We ran r²SCAN on the (041) surface of Fe2GeB2 [Cmmm] and found that its work function is 4.58 eV.

We ran r²SCAN on ZnZrO3 [R-3] and found that its G is 41 GPa and its Young's modulus E is 114 GPa.